{"compound": "amorphous InGaZnO4 of low density (5.24 g/cm³)", "system": "O atom (bonded to 2 Ga and 1 Zn; 3.16 Å from the defect) at interstitial H (charge -1; as H on metal; nearest metals Zn at 1.7 Å, Zn at 1.8 Å, Zn at 2.9 Å, In at 3.0 Å and Ga at 3.6 Å)", "method": "HSE06 on r²SCAN geometries", "remark": "such values missed their lab check; a learned potential made the glass; usually not the lowest form at this charge; includes a lasting rearrangement of the glass", "quadrupole coupling C_Q of ¹⁷O [MHz]": 5.51}